DFT (PBE) gives a (110)-oriented slab of CrCo (roughly 9 Å in thickness, corresponding to a {100} face of the cubic parent) a work function of 4.4 eV.
r2SCAN meta-GGA gives a (111)-oriented surface of L12 NaPb3 (8.4 Å thick layer) a work function of 3.7 eV.
r2SCAN meta-GGA gives a sheet of MoPBr (space group R3m) (2 layers) (remark: doubtful) a work function of 3.6 eV.
DFT (PBE) gives a (100)-oriented surface of B27 TiSi (9.8 Å thick layer) a work function of 3.0 eV.
PW91 predicts that the (100) surface of MoGeSi (space group I4mm) (11.4 Å film) has a work function of 4.7 eV.
PW91 gives a (001)-oriented surface of epsilon-FeSi-type NiSi (4.5 Å thick layer) a work function of 4.6 eV. In experiments on NiSi (Pnma), the work function is 4.84 eV.
DFT-LDA predicts that a nanosheet of CuCrTe2 (space group P-4m2, #115) (3L) has a work function of 4.7 eV.
DFT-LDA gives a (10-10)-oriented surface of Mg10CdPb (space group P-62m, #189) (4.8 Å thick layer) a work function of 3.1 eV.
DFT (PBEsol) predicts that the (11-20) surface of Ni2SbTe2 (space group P63/mmc) (7.8 Å film) has a work function of 4.7 eV.
DFT (PBE) predicts that a (001)-oriented slab of Mo (around 8 Å in thickness) has a work function of 3.9 eV.
DFT (PBE) predicts that a (010)-oriented surface of Ag2CdSn (space group P21/m, #11) (7.2 Å thick layer) has a work function of 4.3 eV.
DFT (PBEsol) predicts that a (010)-oriented surface of ordered NbAs0.5P0.5 (space group Pc, #7) (9.6 Å thick layer) has a work function of 4.0 eV.
DFT-LDA gives a (001)-oriented surface of rock-salt YAs (space group Fm-3m, #225) (17.5 Å thick layer) a work function of 4.4 eV.
DFT (PBE) predicts that the (11-20) surface of TiTaC (space group R3m) (7.7 Å film) has a work function of 2.8 eV.
r2SCAN meta-GGA predicts that a (100)-oriented surface of MgAg3 (space group I4/mmm, #139) (6.1 Å thick layer) has a work function of 4.0 eV.
DFT (PBE) predicts that a (110)-oriented surface of β-brass (CuZn) (space group Pm-3m, #221) (8.2 Å thick layer) has a work function of 4.4 eV.